compound & system & functional & remark & result \\
\hline
V_O with 2 N substituting for 2 adjacent O, near the amorphous Al$_{2}$O$_{3}$/amorphous InGaZn$_{4}$O$_{7}$ interface & 0.1 Å into the amorphous Al2O3 from interface 1 & HSE06 & one site in one model; a nearby site is lower; a lower state of another sort isn't counted; a lower structure may be missing; the defect moves or rebonds away from this site; includes a wider rearrangement of the stack; not checked against measurements & passivation reaction energy (negative if exothermic) exchanging atoms with N2 molecules and O2 molecules (Fermi level at mid-gap of amorphous InGaZn4O7) 6.18 eV \\
V_O with 2 N substituting for 2 adjacent O, near the amorphous SiO$_{2}$/amorphous InGaZnO$_{4}$ interface & 1.2 Å into the amorphous InGaZnO4 from interface 2 & HISS & one site in one model; includes a wider rearrangement of the stack; a lower structure may be missing; not checked against measurements & passivation reaction energy (negative if exothermic) exchanging atoms with N2 molecules and O2 molecules (Fermi level at mid-gap of amorphous InGaZnO4) 8.03 eV \\
an O vacancy with 2 N in place of 2 O beside it near the interface of amorphous Al2O3 on amorphous InGaZnO4 & 1.2 Å into the amorphous Al2O3 from interface 1 & HSE06 & one site in one model; includes a wider rearrangement of the stack; a lower structure may be missing; the defect moves or rebonds away from this site; not checked against measurements & passivation reaction energy (negative if exothermic) exchanging atoms with N2 molecules and O2 molecules (Fermi level at mid-gap of amorphous InGaZnO4) 9.44 eV \\